Compound & System & Functional & Remark & Result \\
\hline
F-substituted α-quartz SiO2(0001) (1.4 O nm⁻² removed from the clean siloxane surface, 2 F added per O removed) & reaction O(surface) + 2 HF(g) → 2 F(surface) + H2O(g), surface area of 1.44 nm² per cell & r2SCAN+rVV10 & not checked against measurements & average ΔE of reaction over the coverage range from zero to the present coverage -1.75 eV; mean energy of reaction for raising the coverage from 0.7 per nm² to this value -1.68 eV \\
Al(100) surface carrying 12.6 adsorbed hydrogen atoms per nm², with no termination before adsorption & reaction H(g) → H(surface), surface area of 1.27 nm² per cell & RPBE//r2SCAN+rVV10 & r2SCAN+rVV10 missed its lab check & average ΔE of reaction over the coverage range from zero to the present coverage -2.15 eV \\
H/β-Ga2O3(010) (reconstructed, no other adsorbates, H coverage 10.2 nm⁻²) & reaction 1/2 H2(g) → H(surface), surface area of 1.37 nm² per cell & r2SCAN+rVV10 & not checked against measurements; a rebuilt layer, which a real surface needn't reach & average ΔE of reaction over the coverage range from zero to the present coverage -0.59 eV; mean energy of reaction for raising the coverage from 7.3 per nm² to this value -0.42 eV \\
O-covered Ge(100) at 18.8 O atoms/nm², starting from the clean p(2×2) buckled-dimer surface & reaction O(g) → O(surface), surface area of 1.28 nm² per cell & rev-vdW-DF2//r2SCAN+rVV10 & r2SCAN+rVV10 missed its lab check on metals; a rebuilt layer, which a real surface needn't reach & average ΔE of reaction over the coverage range from zero to the present coverage -5.65 eV \\
initially clean α-MoO3(010) surface after adsorption of 0.8 HF molecules per nm² & reaction HF(g) → HF(surface, split or whole), surface area of 1.29 nm² per cell & rev-vdW-DF2//r2SCAN+rVV10 & not checked against measurements; the slab may be too thin & average ΔE of reaction over the coverage range from zero to the present coverage -0.19 eV \\
formerly bare MgO(100) after exchanging 5.7 O per nm² for Cl at 2 Cl per O & reaction O(surface) + 2 HCl(g) → 2 Cl(surface) + H2O(g), surface area of 1.41 nm² per cell & HSE06//r2SCAN+rVV10 & not checked against measurements; a rebuilt layer, which a real surface needn't reach & average ΔE of reaction over the coverage range from zero to the present coverage -0.92 eV; mean energy of reaction for raising the coverage from 2.8 per nm² to this value -0.78 eV \\
clean InP(110) surface after uptake of 2.7 F atoms/nm² & reaction HF(g) → F(surface) + 1/2 H2(g), surface area of 1.47 nm² per cell & r2SCAN+rVV10 & this method missed its lab check on metals; a rebuilt layer, which a real surface needn't reach & average ΔE of reaction over the coverage range from zero to the present coverage -0.64 eV \\
diamond(100) slab with F surface coverage of 2.0 atoms per square nanometre, built from the bare (2×1) surface with symmetric dimers & reaction 1/2 F2(g) → F(surface), surface area of 1.01 nm² per cell & RPBE//r2SCAN+rVV10 & r2SCAN+rVV10 missed its lab check on metals; r2SCAN+rVV10's magnetism here may be an artefact & average ΔE of reaction over the coverage range from zero to the present coverage -3.50 eV \\
m-ZrO2(-111) with 4.5 bridging OH nm⁻², after Cl substitution of 4.5 OH nm⁻² & reaction OH(surface) + HCl(g) → Cl(surface) + H2O(g), surface area of 1.33 nm² per cell & rev-vdW-DF2//r2SCAN+rVV10 & not checked against measurements & average ΔE of reaction over the coverage range from zero to the present coverage -0.32 eV; mean energy of reaction for raising the coverage from 3.0 per nm² to this value -0.08 eV \\
OH/NH-terminated β-Si3N4(0001) (6.0/6.0 per nm²) after swapping 2.0 OH per nm² for F & reaction OH(surface) + HF(g) → F(surface) + H2O(g), surface area of 1.50 nm² per cell & HSE06//r2SCAN+rVV10 & not checked against measurements; the starting surface has a lower form & average ΔE of reaction over the coverage range from zero to the present coverage -0.42 eV; mean energy of reaction for raising the coverage from 0.7 per nm² to this value -0.45 eV \\
1L-MoS2 after S → F exchange of 1.4 S per nm² & reaction S(surface) + 1/2 F2(g) → F(surface) + 1/2 S2(g), surface area of 1.40 nm² per cell & RPBE//r2SCAN+rVV10 & not checked against measurements & average ΔE of reaction over the coverage range from zero to the present coverage 0.01 eV \\
Cu(110) surface carrying 16.7 adsorbed fluorine atoms per nm², with no termination before adsorption & reaction HF(g) → F(surface) + 1/2 H2(g), surface area of 0.72 nm² per cell & r2SCAN+rVV10 & this method missed its lab check; a rebuilt layer, which a real surface needn't reach & average ΔE of reaction over the coverage range from zero to the present coverage -0.21 eV \\
Mo(100) surface carrying 5.1 adsorbed fluorine atoms per nm², with no termination before adsorption & reaction HF(g) → F(surface) + 1/2 H2(g), surface area of 0.79 nm² per cell & r2SCAN+rVV10 & this method missed its lab check; r2SCAN+rVV10's magnetism here may be an artefact & average ΔE of reaction over the coverage range from zero to the present coverage -1.78 eV \\
initially bare AlN(10-10), after adsorbing 13.0 F per nm² & reaction 1/2 F2(g) → F(surface), 0.93 nm² cell & RPBE//r2SCAN+rVV10 & not checked against measurements; a rebuilt layer, which a real surface needn't reach; not fully relaxed & average ΔE of reaction over the coverage range from zero to the present coverage -3.67 eV; mean energy of reaction for raising the coverage from 8.6 per nm² to this value -3.16 eV \\
bixbyite In2O3(111) slab with 2.3 H adatoms per nm² on its originally bare surface & reaction 1/2 H2(g) → H(surface), surface area of 1.78 nm² per cell & HSE06//r2SCAN+rVV10 & not checked against measurements; electrons probably enter the slab's conduction band, so it's sensitive to the cell and method; its electronic state is in doubt & average ΔE of reaction over the coverage range from zero to the present coverage -0.54 eV \\
Ni(110) surface carrying 8.8 adsorbed hydrogen atoms per nm², with no termination before adsorption & reaction H(g) → H(surface), surface area of 0.68 nm² per cell & rev-vdW-DF2//r2SCAN+rVV10 & r2SCAN+rVV10 missed its lab check; its electronic state is in doubt & average ΔE of reaction over the coverage range from zero to the present coverage -2.85 eV \\